We ran DFT (LDA) on the (001) surface of In2O3 (C2/m) (6.6 Å film) (remark: doubtful: it includes the strain energy of another functional's geometry) and found that its γ_surf is 1.04 J/m^2. When the (100) surface of WRu3 (I4/mmm) (9.5 Å film) is calculated with MACE-MPA-0 (machine-learned potential), the γ_surf is 2.93 J/m^2. We ran HSE03 on RbBaHgBi(110) surface (F-43m, No. 216) (11.9 Å thick) (remark: doubtful: it includes the strain energy of another functional's geometry) and found that its γ_surf is 0.27 J/m^2. We ran MACE-MPA-0 (machine-learned potential) on CoSi(010) surface (P2_1/c, No. 14) (8.7 Å thick) and found that its γ_surf is 1.89 J/m^2.